O_i in a melt-quenched a-InGaZnO<sub>4</sub> model, dT/dt = -270 K/ps during the quench, site forming a peroxide O–O dimer in charge state 0, first O bound to Zn (1.91 Å) and Zn (1.98 Å), second to Ga (1.91 Å) and Zn (2.16 Å)
functional: HSE06 (relaxed in HSE06)
remark: a learned potential made the glass; not checked against measurements, and a related check on crystals missed; one site in one model
(0/−) charge transition level below the CBM: 0.68 eV
(−/2−) charge transition level below the CBM: 1.46 eV
(0/2−) charge transition level above the VBM: 1.60 eV
(0/−) charge transition level above the VBM: 1.99 eV
(−/2−) charge transition level above the VBM: 1.21 eV